First-principles data

When the reaction Hf(NMe2)4 → C8H23HfN4* + H* (by C-H scission; Hf(NMe2)4 = tetrakis(dimethylamido)hafnium) at a full inhibitor layer of p-toluidine (bound by toluidine → C7H8N* + ½ H2; 1.9 per nm²), less one molecule per cell, on bare ruthenium(0001) (1.57 nm² cell) is calculated with r2SCAN+rVV10, the reacting C-H distance at the transition state is 1.47 Å, the reacting H-Ru distance at the transition state is 1.69 Å and the reacting C-Ru distance at the transition state is 2.28 Å.

We ran r2SCAN+rVV10 on the reaction Ru(EtCp)2 → C14H17Ru* + H* (by C-H scission; Ru(EtCp)2 = bis(ethylcyclopentadienyl)ruthenium) at a full inhibitor layer of aniline (bound by aniline → C6H6N* + ½ H2; 2.7 per nm²), less one molecule per cell, on bare tungsten(110) (1.48 nm² cell) (remark: a spectator ligand has slipped on or left its metal; an unconfirmed saddle) and found that its reacting C-H distance at the transition state is 1.66 Å, its reacting H-W distance at the transition state is 1.79 Å and its reacting C-W distance at the transition state is 2.17 Å.

When the reaction Ru(EtCp)2 → C14H17Ru* + H* (by C-H scission; Ru(EtCp)2 = bis(ethylcyclopentadienyl)ruthenium) at a full inhibitor layer of aniline (bound by aniline → C6H6N* + ½ H2; 3.9 per nm²) on bare copper(100) (1.01 nm² cell) is calculated with r2SCAN+rVV10, the reacting C-H distance at the transition state is 1.82 Å, the reacting H-Cu distance at the transition state is 2.96 Å and the reacting C-Cu distance at the transition state is 2.13 Å.

When the reaction Ru(EtCp)(NC4H4) → C11H12NRu* + H* (by C-H scission, on the surface's metal atoms; Ru(EtCp)(NC4H4) = (ethylcyclopentadienyl)(pyrrolyl)ruthenium) at a full inhibitor layer of bis(dimethylamino)dimethylsilane (bound by SiMe2(NMe2)2 → SiC4H12N* + C2H6N*; 1.1 per nm²) on bare TiN(100) (1.78 nm² cell) is calculated with r2SCAN+rVV10 (remark: an unconfirmed saddle), the reacting C-H distance at the transition state is 1.75 Å, the reacting H-Ti distance at the transition state is 1.83 Å and the reacting C-Ti distance at the transition state is 2.15 Å.